formula & symmetry & case & theory & remark & result \\
\hline
Cu2O(100) with 5.6 bridging OH per 100 Å² (model for the native oxide on copper) & - & reaction O-H* + Ru(C6H6)(chd) → O-Ru(chd)(C6H6·H)* (Ru(C6H6)(chd) = (benzene)(1,3-cyclohexadiene)ruthenium), 10 Pa gas pressure, 1.43 nm² cell & transition-state theory on r2SCAN+rVV10 & this method missed its lab check on sticking probabilities; a lower path may exist; with estimated vibrations & log10 of the prefactor of the reaction from the adsorbed state in s⁻¹ at 250 °C 11.6; common logarithm of the forward reaction rate coefficient (per second, from the adsorbed state) at 250 °C -4.3 \\
an extra Ru atom in organosilicate glass (SiCOH) with one methyl group to three Si & - & charge +1, Fermi level at mid-gap, mean over cells' lowest sites & PBEsol on r2SCAN geometries & not checked against measurements; the glass is a bond-switching model & dissolution energy relative to bulk Ru 6.05 eV; solution energy referenced to the isolated Ru atom -1.71 eV \\
gaseous ReS & - & name: rhenium monosulfide & ωB97M-V without VV10//ωB97X-D3(BJ) & a ground state's spin is unsure & μ 4.21 D \\
reaction Ta((CH3)3CN)(N(CH3)2)2(NH3)* → Ta((CH3)3CN)(N(CH3)2)2(NH2)* + H* on N-terminated ε-TaN(10-11) & - & - & RPBE//rev-vdW-DF2 & - & reaction barrier measured from the adsorbed reactant 0.93 eV \\
wurtzite AlN & P6_3mc, hexagonal & point defect Ru_{Al}, charge +1, atom: Al with 4 N at 1.88 to 1.96 Å, 4.8 Å from the defect & HSE06 ΔSCF on r2SCAN geometries & such values missed their lab check, which had only other elements & ΔBE(Al 2p) vs. defect-free bulk 0.57 eV \\
the reaction OH* → H* + O* on Si-terminated ZrSi2(021) (axes c < a < b) & - & - & rev-vdW-DF2 & - & r(O···H) of the scissile bond in the transition structure 1.27 Å; magnitude of the imaginary frequency at the transition state in the rigid-slab approximation 1427 cm-1; net Bader charge of the adsorbate at the transition state -1.14 e; zero-point vibrational energy correction to the forward reaction barrier -0.17 eV \\
the reaction CO2* → CO* + O* on Ru/Si-terminated CsCl-type RuSi(110) & - & - & rev-vdW-DF2 & not checked against measurements & ΔE of reaction with adsorbates at infinite separation -1.07 eV \\
clean TiN(100) & - & C atom (bonded to 3 H and N; one of 10 alike) of intact adsorbed Ta(NMe2)5, adsorption density 0.86 nm⁻² & r2SCAN ΔSCF on r2SCAN+rVV10 geometries & not checked against measurements & initial-state part of the C 1s shift (relative to C bonded to 3 H and N in gaseous Ta(NMe2)5, after adding the adsorbate-free surface's work function) 0.17 eV \\
MeCpH adsorbed on Ir(211) & - & MeCpH: 1-methylcyclopentadiene & r2SCAN+rVV10//rev-vdW-DF2 & the same calculation in rev-vdW-DF2 missed its lab check & chemisorption or physisorption energy (negative if bound) -3.85 eV; energy of formation from CH4(g) and H2(g) 3.46 eV \\
unmodified (-111) face of monoclinic-phase HfO2 & - & reaction Hf* + TaCl5(g) → [1 Ta in Hf's place, with 1 Cl adsorbed]* + HfCl4(g) at a top Hf atom (originally bonded to 6 O), 1.31 nm² supercell & HSE06-D3(BJ)//r2SCAN+rVV10 & not checked against measurements & calculated reaction energy of the conversion reaction -1.33 eV \\
beryllium-doped Zn0.67Mg0.33O, hexagonal BN-like polymorph with planarity enforced, 8.33% cation-site doping & - & cell and ions relaxed to zero stress, single Zn28Mg16Be4O48 SQS cell & r2SCAN+rVV10 & - & mean Bader charge on Zn atoms 1.30 e; mean Bader charge on Mg atoms 1.74 e; mean Bader charge on Be atoms 1.77 e; mean Bader charge on O atoms -1.49 e \\
gaseous CHCl & - & name: chloromethylene & CCSD(T)//ωB97X-D3(BJ) & a ground state's spin is unsure; spin-contaminated & vertical IP 9.69 eV; adiabatic ionisation energy 9.13 eV; EA_ad 1.23 eV \\